First-principles data

Task: estimate the DFT-LDA result for the (111) facet of cubic rubidium hexabromostannate (19.1 Å film).
Answer: surface energy per unit area 0.2 J m⁻²

Q: What does PBEsol+D3(BJ) give for Rb2KAsF6 in Fm-3m, #225?
A: The calculated energy band gap is 4.5 eV.

Q: What does GGA-PBE give for the (001) facet of B1 lanthanum arsenide (6.2 Å film)?
A: The electron affinity (EA) is 3.6 eV.

Q: What does GGA-PBEsol give for Si-site Ga (site 1 of 2) in SnGe$_2$Si$_3$N$_8$ in No. 5 (1 in 6)?
A: The substitutional energy is 3.1 eV.